Computed values

With r²SCAN, we obtain for PdMnFe₂ [Cmmm, no. 65] (remark: not the ground state) a density of states N(E) averaged over approximately EF ± 0.2 eV of 0.776 states/eV per atom, a Fermi velocity averaged over the Fermi surface of 3.375 10⁵ m/s, a degree of spin polarisation around EF of -65.13 % and a highest spin moment of any atom of 3.794 μB.
Calculations on Sn₂Ge₃C [Imm2, no. 44] with HSE06 yield a density of states N(E) averaged over approximately EF ± 0.2 eV of 0.072 states/eV per atom, a VRH shear modulus G of 48.07 GPa, a VRH Young's modulus of 118.4 GPa, a νH of 0.231, a polycrystalline P-wave velocity of 4.832 km/s and a speed of sound (shear waves, polycrystal) of 2.858 km/s.
With PBEsol, we obtain for Ag₃HF₂ [P3̄m1, no. 164] a density of states N(E) averaged over approximately EF ± 0.2 eV of 0.097 states/eV per atom.
With TM, we obtain for Pb₅Mg [P6̄2m, no. 189] a density of states N(E) averaged over approximately EF ± 0.2 eV of 0.534 states/eV per atom.
Calculations on AgRh₂Ti₃ [P4/mmm, no. 123] with r2SCAN+rVV10 (remark: doubtful) yield a density of states N(E) averaged over approximately EF ± 0.2 eV of 0.803 states/eV per atom.
Calculations on Zn₂ScHf [Fm3̄m, no. 225] (with the lattice vectors of HfTiZn₂) with PBEsol yield a density of states N(E) averaged over approximately EF ± 0.2 eV of 0.902 states/eV per atom, a Fermi velocity averaged over the Fermi surface of 2.541 10⁵ m/s, a directionally averaged bare plasma frequency of 3.496 eV and a direction-averaged ρλ of 12.49 10⁻¹⁶ Ω m².
Calculations on Ga₂ZrGe [P4/mmm, no. 123] with PBEsol yield a density of states N(E) averaged over approximately EF ± 0.2 eV of 0.447 states/eV per atom, a VRH shear modulus G of 35.55 GPa, a VRH Young's modulus of 95.82 GPa, an elastic constant C11 of 137.2 GPa, an elastic constant C12 of 86.64 GPa and an elastic constant C13 of 92.31 GPa.
Calculations on NbSTe [P3m1, no. 156] with N12 yield a density of states N(E) averaged over approximately EF ± 0.2 eV of 0.817 states/eV per atom.
With LAK, we obtain for TiNb₂SiC₄ [P3m1, no. 156] ([11̄00], [0001] shear strain component = +1.5%) a density of states N(E) averaged over approximately EF ± 0.2 eV of 0.438 states/eV per atom.
Calculations on Al₂MgSrGe₂ [P3̄m1, no. 164] with SCAN yield a density of states N(E) averaged over approximately EF ± 0.2 eV of 0.279 states/eV per atom.
Calculations on Zn₃Hf [P6₃/mmc, no. 194] with rMS-RPBEl yield a density of states N(E) averaged over approximately EF ± 0.2 eV of 0.406 states/eV per atom.
With OFR2, we obtain for MnCoRhSn [Pmmm] a density of states N(E) averaged over approximately EF ± 0.2 eV of 0.384 states/eV per atom, a Fermi velocity averaged over the Fermi surface of 3.431 10⁵ m/s, a degree of spin polarisation around EF of 56.86 % and a highest spin moment of any atom of 3.589 μB.